- SiO₂/Si(110) stack, Si atom (bonded to 3 Si at 2.37 to 2.53 Å; 2.0 Å from the defect's centre; 3.0 Å into the Si from the interface) at a Si vacancy (charge 0; 4.8 Å into the Si from the interface) in a stack: hybrid DFT (HSE06) (remark: one small model of the interface) IAO atomic charge of silicon in the electronic ground state -0.06 e